Calculated properties

* In-substituted wurtzite GaN (16.7% cation-site substitution), (0001) film at -3% biaxial strain, one quasi-random Ga40In8N48 cell: r²SCAN+rVV10 (remark: not checked against measurements) static permittivity perpendicular to c (at fixed strain) 9.39, static permittivity along c (at fixed strain) 10.80
* gaseous Al(SiH3)3, name: tris(silyl)aluminium: B2GP-PLYP-D3(BJ)//ωB97X-D3(BJ) (remark: not checked against measurements) vertical ionization energy 9.07 eV, adiabatic ionization energy 8.22 eV, vertical electron affinity 1.09 eV, adiabatic electron affinity 1.42 eV, anion vertical detachment energy 2.03 eV
* loss of a C atom from CHC* to the Si-terminated NiSi<sub>2</sub>(111) surface, leaving CH* + C*: rev-vdW-DF2 (remark: this method missed its lab check; the surface itself rearranges) activation barrier from the adsorbed reactant 2.30 eV
* 4-atom Rh cluster on a free-standing MoS<sub>2</sub> monolayer with 1/16 of the top-layer S atoms removed, unreacted with the surface: rev-vdW-DF2 (remark: the same calculation in r2SCAN+rVV10 missed its lab check; rests on an intact structure that is metastable against reacting with the surface) energy of the heaped or upright form less the flat-lying form -0.02 eV
* a-SiO<sub>2</sub> with a surface OH coverage of 4.1 per nm², reaction [C4H7O2]* + Ru(tmm)(CO)3 → [C4H7O2]Ru(tmm)(CO)2* + CO (Ru(tmm)(CO)3 = tricarbonyl(trimethylenemethane)ruthenium) at a full inhibitor layer of butanoic acid (bound by nPrCOOH + OH* → C4H7O2* + H2O; 3.4 per nm²), 1.45 nm² cell, gas at 10 Pa: transition-state theory on HSE06-D3(BJ)//r²SCAN+rVV10 (remark: not checked against measurements; an unconfirmed saddle; one patch of a glass that a learned potential made; the slab has a lower form; with estimated vibrations) log10 of the net rate per site in s⁻¹, ignoring competing reactions (150 °C) -17.8, log10 of the net rate per site in s⁻¹, ignoring competing reactions (250 °C) -14.7, log10 of the net rate per site in s⁻¹, ignoring competing reactions (350 °C) -12.6
* isolated neutral He–Se diatomic system, lowest electronic state found, relative to the separate atoms: scalar-relativistic ωB97M-V (remark: not checked against measurements) interaction energy (2.2 Å apart) 0.364 eV, interaction energy (2.4 Å apart) 0.177 eV, interaction energy (2.6 Å apart) 0.083 eV, interaction energy (2.8 Å apart) 0.037 eV
* beta-Ga2O3 [C2/m], interstitial N, charge +2, C1 symmetry, atom: the defect's N, with 2 O and 1 Ga as neighbours: r2SCAN single-atom (Einstein) wavenumber (stiffest axis, with all other atoms held) 1039 cm-1, single-atom (Einstein) wavenumber (middle axis, with all other atoms held) 783 cm-1, single-atom (Einstein) wavenumber (softest axis, with all other atoms held) 301 cm-1
* AlCl3 adsorbed on hydroxylated wurtzite ZnO(0001), with 5.6 bridging OH per nm², coverage 0.92 per nm², reacted: split into AlCl2 (on O and Zn) and Cl (on Zn), 1 Al-Cl bond opened: HSE06-D3//r²SCAN+rVV10 (remark: not checked against measurements; the slab has an unscreened polarization field; counts from the monomer, though the vapour can be largely dimers; other products may be lower) reactive adsorption energy from the gas (negative if exothermic) -5.25 eV
* sublimation 1/3 In3(C2H6Sb)3(Me)6(s) → InC4H12Sb(g) (C2H6Sb has SMILES [CH3][Sb-][CH3]), molecular crystal, space group P21/c, 4 formula units per primitive cell: r²SCAN-D4//rev-vdW-DF2 (remark: the same calculation in rev-vdW-DF2 missed its lab check on differences between like compounds) static sublimation energy (no vibrations) 136.0 kJ/mol, sublimation enthalpy at 298 K 128.9 kJ/mol
* O vacancy with added F near the interface of SiO2 on the polar faces of GaN, 0.7 Å into the amorphous SiO2 from interface 1, the Ga face, (0001), of GaN against SiO2: HSE06 (remark: one site in one model; one charge is only metastable; this method missed its lab check) transition level above valence band of GaN (0/-1) 3.51 eV
* hydroxylated monoclinic HfO2(-111), with 2.3 terminal OH and 2.3 bridging OH per nm², surface Hf atom (bonded to 6 O, and to Xe of the adsorbate; 1.9 Å below the adsorbate-free surface's top heavy atom) beside reacted XeF2 (split into Xe (on Hf) and 2 × F (on Hf)), coverage 0.76 per nm²: r²SCAN ΔSCF on r²SCAN+rVV10 geometries (remark: its lab check passed, but had no case like this; its calibration, in a metal, may not carry over; other products may be lower; less sure for a transition metal in a compound) core-level Hf 4f7/2 binding energy (from the vacuum level of the adsorbate-free surface, calibrated to one measured line) 21.39 eV
* gaseous Ru(NMe2)2, name: bis(dimethylamido)ruthenium: ωB97M-V//ωB97X-D3(BJ) (remark: a ground state's spin is unsure) change in the anion's energy on relaxing from the neutral's geometry -0.24 eV